Calculated properties

Re2Mn5O12 [C2/m]; PBE+U; E_f: -1.99 eV per atom
Al2AsSb [P-4m2]; DFT (PBE); E_f: -0.29 eV per atom
CuAg2Co [P-6m2]; WC (remark: doubtful: it includes the strain energy of another functional's geometry); E_f: 0.32 eV per atom
HfTi2SrO6 [P4/mmm]; DFT (PBEsol); E_f: -2.83 eV per atom
Nb3TaAs2Sb2 [Pmm2]; DFT (LDA); E_f: -0.38 eV per atom
Si3GeTa2 [F222]; PET-OMat-S (machine-learned potential); E_f: 0.22 eV per atom
SnVZr2Se8 [P-3m1]; DFT (LDA) (remark: doubtful: it includes the strain energy of another functional's geometry); E_f: -0.87 eV per atom
SnSiO4 [R-3m]; DFT (PBE) (remark: doubtful); E_f: -1.99 eV per atom
CdZn3SeSTe2 [Cm]; DFT (PBEsol); E_f: -0.50 eV per atom
In2CTe [R-3m]; DFT (PBE); E_f: 0.64 eV per atom
W3NbSe8 [Pmm2]; DFT (r2SCAN) (remark: doubtful: it includes the strain energy of another functional's geometry); E_f: -0.66 eV per atom
Ta4Se5S3 [Cm]; r2SCAN+D3(BJ); E_f: -1.06 eV per atom